DFT results

NH$_3$ on clean Ta-terminated θ-TaN(0001) (not dissociated, surface concentration 1.12E14 cm-2) was studied in RPA@PBEsol//r2SCAN+rVV10 (remark: not checked against measurements; the surface is metastable, as it has a lower form), where its E$_{ads}$ (negative for stable adsorption) equals -1.17 eV.
Ru(chd)(CO)3 adsorbed on Al-terminated RuAl(100) precovered with 14.9 Al per nm² (1.61 nm² cell, chd: 1,3-cyclohexadiene) was studied in optB88-vdW//rev-vdW-DF2 (remark: the same calculation in rev-vdW-DF2 missed its lab check on clean surfaces; the surface itself rearranges; the layer is metastable), where its adsorption energy (negative values indicate binding) equals -1.22 eV.